{"formula": "rutile TiO2", "sg": "P42/mnm", "case": "Ga on Ti's site next to interstitial H, charge -1, spin 1/2, about C1 symmetry, nucleus: Ti with 6 O at 1.86 to 2.05 Å, 2.88 Å from the atom with the most spin", "xc": "DD-PBE0 on HSE06 geometries", "remark": "hardly checked against measurements for such a metal; much of the isotropic part may be the PAW potential's error; the orbital term is left out, and may be large", "isotropic ⁴⁷Ti hyperfine coupling a [MHz]": 3.00}